* monoclinic HfO2, point defect N(i), spin state with total moment 0 μB for defect charge +3 and 1 μB for defect charge +2: HSE06 (remark: the host also self-traps holes; such barriers missed their lab check, and real ones can be far lower) classical capture barrier from the configuration-coordinate curves (hole capture at charge +2) 0.03 eV, Marcus capture barrier (hole capture at charge +2) 0.03 eV